Rb2MgH4 (I4/mmm), lattice fixed to that of Cs2MgH4
functional: r²SCAN
static dielectric constant: 9.4

LaGa4 (I4/mmm)
functional: r²SCAN
DOS within ~0.2 eV of EF: 0.324 states/eV per atom
isotropically averaged Drude plasma energy: 5.104 eV
in-plane Drude plasma frequency: 5.882 eV
Drude plasma energy ħω_p along the c axis: 2.992 eV
product of resistivity and electron mean free path, averaged over directions: 17.04 10⁻¹⁶ Ω m²
product of resistivity and electron mean free path in the ab plane: 13.33 10⁻¹⁶ Ω m²